Task: estimate the r2SCAN+rVV10 result for amorphous zinc germanium silicon oxide (Ge/(Zn+Ge+Si) = 0.3, Si/(Zn+Ge+Si) = 0.2) (remark: a learned potential made the glass).
Answer: density (d) 4.349 g/cm³, elastic modulus (E) 75.8 GPa, mean number of nearest neighbours around a cation 4.23, bond length averaged over all bonds 1.859 Å and energy of formation -1.96 eV/atom

Task: estimate the a learned potential result for a-SiTiON (33.2 at.% Si, 3.7 at.% Ti, 41.6 at.% O and 21.5 at.% N).
Answer: mass per unit volume 2.649 g/cm³, number density (ρ_N) 76.83 atoms/nm³ and mean cation co-ordination number 4.06

Task: estimate the r2SCAN+rVV10 result for a-Te-Sb-Ge (20 at.% Sb and 16 at.% Ge, balance Te) (remark: a learned potential made the glass).
Answer: density (d) 5.694 g/cm³, elastic modulus (E) 22.1 GPa, CN_avg 2.68, bond length averaged over all bonds 2.809 Å and energy of formation 0.0284 eV/atom

Task: estimate the r2SCAN meta-GGA result for amorphous B40Mo27W23Co10 (remark: a learned potential made the glass).
Answer: density (d) 11.45 g/cm³, CN_avg 11.3, bond length averaged over all bonds 2.522 Å and energy of formation -0.0410 eV/atom